InGaZnO4 (amorphous, low density, 5.24 g/cm³), In atom (neighbours O at 2.11, 2.16, 2.19 and 2.29 Å; H at 1.77 Å; nearest metal Zn at 3.12 Å; 1.77 Å from the defect) at interstitial H (charge -1; as H on metal; nearest metals In at 1.8 Å, In at 2.9 Å, Zn at 3.3 Å, In at 3.4 Å and Zn at 3.5 Å); r2SCAN (remark: such values missed their lab check, which had only other elements; a learned potential made the glass; usually not the lowest form at this charge); quadrupole coupling C_Q of ¹¹⁵In -318 MHz; field-gradient asymmetry η 0.77